First-principles data

With r2SCAN meta-GGA, we obtain for Hf4In3 [P6/mmm] an elastic stiffness constant C11 of 232 GPa, an elastic stiffness constant C12 of 61.5 GPa, an elastic stiffness constant C13 of 53.9 GPa, an elastic stiffness constant C33 of 213 GPa and an elastic stiffness constant C44 of 73.0 GPa. With r2SCAN meta-GGA, we obtain for HfTi2NiPd3As4 [Pm] a mean atomic volume of 17 Å³/atom. With r2SCAN meta-GGA, we obtain for Ti2TaSi6 [C222] a mean atomic volume of 14 Å³/atom. With r2SCAN meta-GGA, we obtain for Sr2Rh4PtSn3 [P-4m2] an ε2^inter(0.5 eV) of 65, an ε2^inter(0.75 eV) of 51, an ε2^inter(1 eV) of 40, an ε2^inter(1.25 eV) of 26, an ε2^inter(1.5 eV) of 23 and an ε2^inter(2 eV) of 15.